Calculated properties

At the RPBE//rev-vdW-DF2 level, Mo((CH3)3CN)2(N(CH3)2)2 adsorbed on Si-terminated tetragonal MoSi2(112) precovered with 4.8 Cl per nm² (in-plane cell area 1.65 nm²) (remark: the same calculation in rev-vdW-DF2 missed its lab check on clean surfaces; the surface itself rearranges; the layer rearranges into a higher form than its reference, and a lower one may exist) shows an adsorbate binding energy (negative = attractive) of 2.63 eV.
At the HSE06 level, an O vacancy near the interface of HfO2/SiO2 on Si(001) (2.8 Å into the amorphous HfO2 from interface 3, the second interface of SiO2 with HfO2, at a site bonded to 4 Hf, Fermi level at the VBM of Si, against O2 molecules) (remark: one site in one model; not checked against measurements) shows an E_form(q = 0) of 6.23 eV.
At the HSE06-D3(BJ)//r2SCAN+rVV10 level, the reaction Al-N-H* + Si2Cl6 → Al-N-Si(SiCl3)Cl2* + HCl (next cycle's ligand exchange; following N-H* + AlMe3 → N-AlMe2* + CH4 and then N-AlMe2* + NH3 → N-AlMe(NH2)* + CH4 and then N-AlMe(NH2)* + NH3 → N-Al(NH2)2* + CH4; the grafted Al is bonded to one N and two NH2 of the surface; SiCl3 = trichlorosilyl) on β-Si3N4(0001) slab with 6.0 NH2 and 6.0 NH surface sites per nm² (in-plane supercell area of 1.50 nm²) (remark: r2SCAN+rVV10 missed its lab check on barriers; a higher saddle may lie on the way) shows an activation energy from the adsorbed state of 1.48 eV, an energy of the transition state with respect to the infinitely separated reactants of -0.39 eV and an E(TS) − E(adsorbed products) of 1.23 eV.
According to r2SCAN+rVV10, a single Rh adatom at a triangular-microfacet step edge (B step) on the (111) face of Pd (remark: this method missed its lab check on metal adatoms; the adatom is metastable, as it's lower once it enters or rearranges the surface; the slab's magnetism may be an artefact) has an energy change on adsorbing a free atom at the step's foot (negative if bound) of -4.629 eV.
At the LDA level, vacancy-compensated Ti-doped zinc-blende ZnO (Ti on 4.17% and vacancies on 4.17% of cation sites) (fully relaxed Zn44Ti2O48 supercell, one special quasi-random structure) (remark: the same calculation in HSE06 missed its lab check) shows a calculated VBM–CBM gap (counting any defect levels) of 0.73 eV.
At the r2SCAN+rVV10//rev-vdW-DF2 level, the reaction CH2CCH(CH2)O* → CH2CH(O)CCH* + H* on Rh(100) (remark: the same calculation in rev-vdW-DF2 missed its lab check) shows a forward barrier Ea,fwd, referenced to the adsorbed reactant of 0.28 eV.
According to a mean-field microkinetic model on RPBE//rev-vdW-DF2 (worse than guessing on published processes), thermal ALD of Mo on Mo(111) from MoO2Br2, then H2O (doses: 10 Pa for 2 s then 100 Pa for 10 s, with 5 s purges) (remark: this model missed its lab check; a real surface may go on oxidising; saturation is unsure, as dense layers rebuild the surface; no growth of Mo, with solid Mo4O11 favoured; that may be false, as this functional puts deposition too far uphill; the outcome rests on a by-product's vapour pressure, which is very unsure) has a net per-cycle Mo growth at 300 °C of -0.15 atoms/nm².
According to LAK ΔSCF on r2SCAN geometries, an In atom (neighbours O at 2.11, 2.12, 2.16, 2.19, 2.29 and 2.35 Å; nearest metal Ga at 3.05 Å; 2.94 Å from the defect) at interstitial H (charge +1; as a hydroxyl; nearest metals Ga at 2.4 Å, Ga at 2.4 Å, Ga at 2.4 Å, In at 2.8 Å and In at 2.9 Å) in amorphous In-Ga oxide (In:Ga = 2:1) (remark: not checked against measurements; a learned potential made the glass; without the cell's charged background, about 0.2 eV higher per unit of positive charge) has a ΔEB(In 3d) with respect to the pristine-film In average of 0.17 eV.
According to HSE06 on r2SCAN geometries, a Ga atom (bonded to 4 O; 3.57 Å from the defect) at an O vacancy holding one H (charge -1; as H on metal; the missing O was bonded to 3 In; nearest metals In at 1.7 Å, In at 1.8 Å, In at 2.2 Å, Zn at 3.1 Å and In at 3.2 Å) in InGaZnO4 with an amorphous structure (remark: such values missed their lab check; a learned potential made the glass; it may ionize in a larger cell; metals trap two of the electrons, and in HSE06 such forms are almost never as stable as charge +1) has a ⁷¹Ga quadrupole coupling C_Q (eQV_zz/h) of -16.8 MHz.
According to r2SCAN ΔSCF on r2SCAN+rVV10 geometries, a Br atom (bonded to Si) of intact adsorbed SiBr4 on clean Ir(111) surface (adsorbate coverage of 0.98 per nm²) (remark: not checked against measurements; at best metastable, as a reacted form is lower; a charge-transfer final state, so the main line may lie higher) has a Br 3d5/2 BE shift (after adding the work function of the surface without adsorbates, reference: Br attached to Si in SiBr4 vapor) of -2.26 eV and an electronic relaxation part of the work-function-corrected bromine 3d5/2 XPS shift vs. Br attached to Si in SiBr4 vapour (Φ of the adsorbate-free surface added) of -2.23 eV.
According to HISS, a Si dangling bond backed by two Si and one O, with the dangling-bond Si swapped for As, near the Al2O3 interface on Si(001) (depth 0.6 Å in the Si, lower (001) face against Al2O3, interface 2) (remark: one site in one model; shallow levels aren't counted) has a most stable defect charge state with the Fermi energy at the top of the silicon valence band of 0.00 e and a stable defect charge at the n-type limit of the Si gap (EF = E_CBM) of -2 e.
At the HSE06 ΔSCF on r2SCAN geometries level, the Li_i–Li_Zn pair in wurtzite OZn (charge 0, atom: Li with 4 O at 1.82 to 2.04 Å, 1 Li at 2.07 Å and 3 Zn at 2.45 to 2.54 Å, part of the defect) (remark: such values missed their lab check, which had only other elements) shows a Li 1s binding energy minus that of lithium substituting for zinc in charge state -1 of 1.16 eV.
At the rev-vdW-DF2 level, the reaction SiH3N(CH3)2* → SiH2N(CH3)2* + H* on Ru/Si-terminated CsCl-type RuSi(110) precovered with 4.1 N(CH3)2 per nm² (0.97 nm² cell) (remark: this method missed its lab check on clean surfaces' barriers; the surface itself rearranges; the layer rearranges into a higher form than its reference, and a lower one may exist; a pose with a barely broken bond is lower; an adsorbed state may be short-lived; an earlier saddle may be higher) shows a forward barrier Ea,fwd, referenced to the adsorbed reactant of 0.07 eV.
According to r²SCAN, a Ga atom (bonded to 4 O; 3.79 Å from the defect) at an O vacancy (charge +2; the missing O was bonded to 2 Ga and 1 Zn; nearest metals Ga at 2.0 Å, Ga at 2.4 Å, Zn at 2.9 Å, Ga at 3.0 Å and Zn at 3.7 Å) in amorphous Ga-Zn-O with Ga:Zn = 2:1 (remark: not checked against measurements; a learned potential made the glass; includes a lasting rearrangement of the glass; without the cell's charged background, about 0.2 eV higher per unit of positive charge; with the core hole its sign may differ) has a ΔEB(Ga 1s, initial state) with respect to the pristine-film Ga average of 0.09 eV and a defect-induced initial-state shift in the Ga 1s binding energy of the same atom of -0.23 eV.
At the r²SCAN level, an O atom (bonded to 2 In and 2 Zn at 1.95 to 2.27 Å) in amorphous In-Zn-O with In:Zn = 1:3 (pristine structure from quench run 6) (remark: such values missed their lab check; a learned potential made the glass) shows a nuclear quadrupole coupling constant C_Q of ¹⁷O of 2.59 MHz and an EFG tensor asymmetry of 0.67.
According to HSE06 on r2SCAN+rVV10 geometries, monoclinic ZrO2 of space group P21/c doped with La at a 3.12% cation-site fraction and Cl at a 1.56% anion-site fraction (fully relaxed Zr31LaO63Cl supercell, one special quasi-random structure) (remark: not checked against measurements) has a calculated VBM–CBM gap (counting any defect levels) of 5.25 eV.